r2SCAN predicts that RuHfBaAs2 (I-4m2, no. 119) has a DOS within ~0.2 eV of E_F of 0.502 states/eV per atom, a directionally averaged bare plasma frequency of 3.427 eV, a free-carrier plasma energy in the ab plane of 4.035 eV, a bare c-axis plasma frequency ω_p,c of 1.637 eV, a ⟨ρλ⟩ (orientational average) of 20.46 10⁻¹⁶ Ω m² and a resistivity–mean free path product in the basal plane of 14.84 10⁻¹⁶ Ω m².